{"compound": "C6H8N10O10", "space_group": "P-1", "system": "ε_biax = +1.6% in the (010) plane", "method": "HSE06+D3", "calculated bandgap energy [eV]": 3.55}
{"compound": "C6H6Se6", "space_group": "P21/c", "method": "HSE06+D3(BJ)", "calculated smallest valence-to-conduction band gap at the same k-point [eV]": 2.921, "hole effective mass (harmonic mean over directions) [mₑ]": 1.527}
{"compound": "Zn2SnSe4", "space_group": "I-42m", "method": "SevenNet-0 (machine-learned potential)", "volume per atom [Å3/atom]": 26.7}
{"compound": "Mn2AuCuN", "space_group": "P4/mmm", "method": "WC", "magnetization M [μB/atom]": 0.00}
{"compound": "CoZnAl2", "space_group": "Cmcm", "method": "DFT-PBEsol", "magnetization M [μB/atom]": 0.06}
{"compound": "SnReSe4", "space_group": "C2/m", "method": "r2SCAN+rVV10", "a-axis length [Å]": 13.44, "lattice constant b [Å]": 3.726, "lattice constant c [Å]": 6.649, "volumetric mass density [g/cc]": 7.088, "nearest-neighbor distance averaged over all atoms [Å]": 2.572, "conventional unit-cell parameter β [degrees]": 119.2}
{"compound": "Ag2Cr3NbS8", "space_group": "R-3m", "system": "up-up-down magnetic order", "method": "PBEsol+SOC", "maximum site-projected spin moment [Bohr magnetons]": 2.740, "maximum absolute local orbital moment [Bohr magnetons]": 0.030, "E − E(FM start) [meV per Cr atom]": 21.54}
{"compound": "Cd3ZnS3Te", "space_group": "P3m1", "system": "P = 3 GPa", "method": "SCAN", "remark": "doubtful: the gap is so narrow that the bands may be crossed or inverted", "calculated smallest valence-to-conduction band gap at the same k-point [eV]": 0.116}